r2SCAN gives a Zr₅Si₃/GaP (100) stack a γ_int of 0.117 J/m².
r2SCAN+rVV10 with HSE06 band edges predicts that a film of chalcopyrite MgGeP₂ (100) on hexagonal ZnO (112̄0) has an Ev(MgGeP₂) - Ev(ZnO) of 1.65 eV and an Ec(MgGeP₂) - Ec(ZnO) of 1.21 eV.
r2SCAN+rVV10 predicts that cubic TiN (100) deposited on rhombohedral NaInSe₂ (011̄2) has a minimum interfacial distance of 2.66 Å and an interfacial dipole shift of -2.13 eV.
r2SCAN+rVV10 with HSE06 band edges predicts that a film of cubic ScPdSb (100) on monoclinic TaON (111̄) has an Ev(ScPdSb) - Ev(TaON) of 3.09 eV and an Ec(ScPdSb) - Ec(TaON) of 0.412 eV.
r2SCAN+rVV10 predicts that orthorhombic SrSn (010) deposited on hexagonal Ru (101̄0), lattice match 4 has an ideal work of separation of 2.05 J/m², a minimum interfacial distance of 2.60 Å and an interfacial contact potential of -2.74 eV.
r2SCAN gives Zr2MoPd (Fm-3m) an average volume per atom of 18.3 Å³/atom.
r2SCAN+rVV10 predicts that trigonal CaZn₂P₂ (0001) deposited on cubic AlP (111)B, lattice match 2 has an ideal work of separation of 1.35 J/m², a minimum interfacial distance of 2.24 Å and an interfacial dipole shift of 0.648 eV.
r2SCAN gives Ba4 Cu2 O9 Sc2 (Fmmm, No. 69) a calculated band gap of 0.84 eV.
r2SCAN+rVV10 with HSE06 band edges gives Fd-3m C(111) on F-43m YNiSb(110), fit 2 an Ev(C) - Ev(YNiSb) of -1.14 eV and an Ec(C) - Ec(YNiSb) of 3.76 eV.
r2SCAN+rVV10 predicts that cubic Mo₃Ga (111) deposited on hexagonal Ba₄Ta₂O₉ (0001) has a minimum interfacial distance of 2.08 Å.
r2SCAN+rVV10 with HSE06 band edges predicts that a film of cubic BaO (100) on tetragonal ZnGeAs₂ (110), lattice match 2 has an Ev(BaO) - Ev(ZnGeAs₂) of -0.0485 eV and an Ec(BaO) - Ec(ZnGeAs₂) of 2.16 eV.
r2SCAN+rVV10 predicts that Rh (001) on a CeO₂ (110) (fluorite type) substrate has an interface spacing of 2.11 Å.
r2SCAN+rVV10 predicts that the PtO₂/HfSe₃ vdW heterojunction has a binding energy Eb of 17.2 meV/Å^2, an interlayer separation of 3.02 Å and a dipole-induced potential step at the interface of 0.258 eV.
r2SCAN+rVV10 gives Mg1 O1 Sr3 (Pm3̄m, No. 221) an enthalpy of formation of -1.18 eV/atom.
r2SCAN+rVV10 gives orthorhombic CuTe (001) deposited on zircon-type NbBO₄ (100) (remark: this method failed a lab check: work of separation) an ideal work of separation of 0.346 J/m².
r2SCAN+rVV10 gives CuZn(110) on Y2SiO5(001) (X2 oxyorthosilicate structure) (remark: this method failed a lab check: a work of adhesion's change between two substrates) an ideal work of separation of 1.30 J/m², a work of adhesion Wad (at most 2γ_metal) of 1.30 J/m² and a Young–Dupré contact angle of 101 degrees.
r2SCAN+rVV10 gives hexagonal SrPd₅ (101̄0) deposited on tetragonal Cu₂ZnSiTe₄ (001) a minimum interfacial distance of 2.34 Å and an interfacial dipole shift of 0.846 eV.
r2SCAN+rVV10 gives fcc Au (100) deposited on tetragonal MgSiAs₂ (100), lattice match 4 a minimum interfacial distance of 2.37 Å and an interfacial dipole shift of 0.512 eV.
r2SCAN+rVV10 with HSE06 band edges gives the YOI/PbI₂ vdW heterojunction an Ec(YOI) - Ec(PbI₂) of 1.84 eV.
r2SCAN+rVV10 with HSE06 band edges gives monolayer MoTe2 on Sc(0001) (remark: this method failed a lab check: a barrier's change between two contacts, against spectra) an n-type Schottky barrier height of 0.564 eV and a p-type Schottky barrier height of 0.812 eV.
r2SCAN+rVV10 with HSE06 band edges predicts that R-3m Ba2PCl(01-12) on P63/mmc Na3As(10-10) has an Ev(Ba₂PCl) - Ev(Na₃As) of -0.260 eV and an Ec(Ba₂PCl) - Ec(Na₃As) of 0.839 eV.
HSE06 + SOC gives In0.1875Al0.5625Ga0.25Sb/Al0.625Ga0.375As0.0625Sb0.9375 on GaAs0.0625Sb0.9375(001) an Ec(Al₀.₆₂₅Ga₀.₃₇₅As₀.₀₆₂₅Sb₀.₉₃₇₅) - Ec(In₀.₁₈₇₅Al₀.₅₆₂₅Ga₀.₂₅Sb) of 0.0253 eV, an Ev(In₀.₁₈₇₅Al₀.₅₆₂₅Ga₀.₂₅Sb) - Ev(Al₀.₆₂₅Ga₀.₃₇₅As₀.₀₆₂₅Sb₀.₉₃₇₅) of 0.130 eV, a calculated band gap Eg of In₀.₁₈₇₅Al₀.₅₆₂₅Ga₀.₂₅Sb of 1.16 eV and a calculated band gap Eg of Al₀.₆₂₅Ga₀.₃₇₅As₀.₀₆₂₅Sb₀.₉₃₇₅ of 1.32 eV.
r2SCAN+rVV10 with HSE06 band edges predicts that I4/mmm Sr2TiO4(110) on I-42d CuInS2(101) has an Ev(Sr₂TiO₄) - Ev(CuInS₂) of -2.18 eV and an Ec(Sr₂TiO₄) - Ec(CuInS₂) of 0.167 eV.
r2SCAN+rVV10 predicts that Sn (100) on a Ta₂O₅ (100) (B-type pentoxide type) substrate has an interface spacing of 2.57 Å.
r2SCAN+rVV10 with HSE06 band edges gives a film of cubic Ca₃SnO (100) on rhombohedral AlF₃ (011̄2), lattice match 2 an Ev(Ca₃SnO) - Ev(AlF₃) of 9.46 eV and an Ec(Ca₃SnO) - Ec(AlF₃) of -1.05 eV.
r2SCAN+rVV10 gives chalcopyrite AgGaTe₂ (110) deposited on orthorhombic FeSe₂ (001) an ideal work of separation of 0.684 J/m², a minimum interfacial distance of 2.42 Å and an interfacial dipole shift of -0.189 eV.
r2SCAN+rVV10 gives Fm-3m YSe(100) on F-43m AlAs(110), fit 2 (remark: this method failed a lab check: work of separation) an ideal work of separation of 0.912 J/m².
r2SCAN with HSE06 band edges predicts that the In₃Zn/a-HfO₂ interface (remark: a learned potential made the glass; doubtful) has a p-type Schottky barrier height of 3.96 eV.
r2SCAN+rVV10 with HSE06 band edges gives a film of orthorhombic CaSc₂O₄ (001) on cubic FeSi (100) an Ev(CaSc₂O₄) - Ev(FeSi) of -2.78 eV and an Ec(CaSc₂O₄) - Ec(FeSi) of 0.961 eV.
HSE06+TS (on r2SCAN+D4's structures) predicts that Bi1 Te3 Y1 (R3m, No. 160) (scheme: MBD-FI, parts: layers) has an exfoliation energy from HSE06 with the Tkatchenko–Scheffler correction of 24.5 meV/Å^2.
r2SCAN gives O4 Sb1 V1 (I4₁md, No. 109) an average volume per atom of 11.0 Å³/atom.
r2SCAN+rVV10 with HSE06 band edges gives a film of thortveitite-type In₂Si₂O₇ (110) on hexagonal LaSeF (101̄0) an Ev(In₂Si₂O₇) - Ev(LaSeF) of -2.27 eV and an Ec(In₂Si₂O₇) - Ec(LaSeF) of 0.0626 eV.